Calculated properties

- HfZrO4 (Pc), La on Zr's site next to N on O's site, polar orthorhombic phase, Hf and Zr in alternate (001) planes, charge +1, spin 1/2, on the O site with 2 Hf and 2 Zr at a mean 2.19 Å, about C1 symmetry, nucleus: Hf with 7 O at 1.99 to 2.45 Å and 1 N at 2.14 Å, 2.14 Å from the atom with the most spin: HSE06 net spin on the atom (in its Voronoi cell) -0.005 electrons, net d spin on the atom (in its PAW sphere) -0.006 electrons
- 4H-SiC, Si-site Ir, 4H polytype, charge -1, spin 1, on the hexagonal site of Si, about Cs symmetry, nucleus: Si with 4 C at 1.85 to 1.90 Å, 3.08 Å from the atom with the most spin, mean of 2 alike: HSE06 (remark: the ground state is unsure) net spin on the atom (in its Voronoi cell) 0.038 electrons, net s spin on the atom (in its PAW sphere) 0.002 electrons, net p spin on the atom (in its PAW sphere) 0.002 electrons, net d spin on the atom (in its PAW sphere) 0.009 electrons
- monoclinic HfO2 (P21/c, #14), defect pair of Hf-site Sn and Hf-site Lu, charge 0, spin 1/2, about C1 symmetry, nucleus: Lu with 7 O at 2.13 to 2.39 Å, part of the defect, 4.5 Å from the atom with the most spin: PBEsol on HSE06 geometries net spin on the atom (in its Voronoi cell) 0.018 electrons
- zincblende GaAs (F-43m, #216), defect pair of a missing Ga atom and Ga-site Si, charge 0, spin 1, about C1 symmetry, nucleus: Ga with 4 As at 2.45 to 2.47 Å, 2.45 Å from the atom with the most spin: PBEsol on HSE06 geometries (remark: the ground state is unsure) net spin on the atom (in its Voronoi cell) 0.017 electrons
- monoclinic Ga2O3, defect pair of a Li interstitial defect and Ga-site Li, charge 0, spin 1/2, on the Ga site with 4 O at a mean 1.84 Å, about C1 symmetry, nucleus: Ga with 4 O at 1.82 to 1.87 Å, 3.26 Å from the atom with the most spin: DD-PBE0 on HSE06 geometries (remark: a lower, rearranged state exists) net spin on the atom (in its Voronoi cell) -0.002 electrons
- beta-Si3N4, defect pair of Si-site Mg and N-site C, charge 0, spin 1/2, on the N site with 3 Si at a mean 1.73 Å, about C1 symmetry, nucleus: Si with 3 N at 1.71 to 1.73 Å and 1 C at 1.91 Å, 1.91 Å from the atom with the most spin, the lower in isotropic coupling's size of 2 such: HSE06 net spin on the atom (in its Voronoi cell) 0.006 electrons, net s spin on the atom (in its PAW sphere) -0.002 electrons, net p spin on the atom (in its PAW sphere) -0.002 electrons, net d spin on the atom (in its PAW sphere) 0.005 electrons
- α-Al2O3 (R-3c, #167), defect pair of Al-site La and Al-site Hf, charge 0, spin 1/2, about C3 symmetry, nucleus: Hf with 6 O at 2.06 to 2.11 Å, part of the defect and with the most spin: DD-PBE0 on HSE06 geometries net spin on the atom (in its Voronoi cell) 0.547 electrons
- wurtzite AlN (P63mc, #186), Al-site W, charge +2, spin 1/2, about Cs symmetry, nucleus: W with 4 N at 1.90 to 1.96 Å, part of the defect and with the most spin: DD-PBE0 on HSE06 geometries net spin on the atom (in its Voronoi cell) 0.706 electrons
- A-La2O3, defect pair of an O self-interstitial and La-site Y, charge -1, spin 1/2, about Cs symmetry, nucleus: La with 8 O at 2.37 to 3.21 Å, 2.39 Å from the atom with the most spin, mean of 2 alike: HSE06 (remark: this charge is never the stable one) net spin on the atom (in its Voronoi cell) -0.009 electrons, net p spin on the atom (in its PAW sphere) -0.001 electrons, net d spin on the atom (in its PAW sphere) -0.004 electrons, net f spin on the atom (in its PAW sphere) -0.002 electrons
- diamond cubic Si, defect pair of a H interstitial defect and S on a lattice site, charge 0, spin 1/2, about C3v symmetry, nucleus: Si with 4 Si at 2.35 to 2.36 Å, 3.86 Å from the atom with the most spin, mean of 3 alike: HSE06 (remark: the cell is far too small for this state) net spin on the atom (in its Voronoi cell) 0.009 electrons, net s spin on the atom (in its PAW sphere) 0.002 electrons, net p spin on the atom (in its PAW sphere) 0.001 electrons
- monoclinic ZrO2 (P21/c, #14), defect pair of Zr-site Ge and Zr-site Ge, charge +1, spin 1/2, about Ci symmetry, nucleus: Ge with 5 O at 1.82 to 1.96 Å, part of the defect, 1.85 Å from the atom with the most spin, mean of 2 alike: DD-PBE0 on HSE06 geometries net spin on the atom (in its Voronoi cell) -0.009 electrons
- sinoite (Si2N2O), defect pair of Si-site Al and Si-site Al, charge +1, spin 3/2, about C1 symmetry, nucleus: Si with 1 O at 1.61 Å and 3 N at 1.71 to 1.74 Å, 1.74 Å from the atom with the most spin, mean of 2 alike: PBEsol on HSE06 geometries (remark: not a gapped ground state in this method) net spin on the atom (in its Voronoi cell) 0.000 electrons
- HfSiO4 (I41/amd), Si on Hf's site next to a vacancy of Hf, charge 0, spin 1, about C1 symmetry, nucleus: Si with 4 O at 1.61 to 1.70 Å, 1.7 Å from the atom with the most spin: r2SCAN on HSE06 geometries net spin on the atom (in its Voronoi cell) -0.009 electrons
- zinc-blende GaP (F-43m), Nb on Ga's site, charge +1, spin 1/2, about D2d symmetry, nucleus: Nb with 4 P at 2.42 Å, part of the defect and with the most spin: DD-PBE0 on HSE06 geometries net spin on the atom (in its Voronoi cell) 0.782 electrons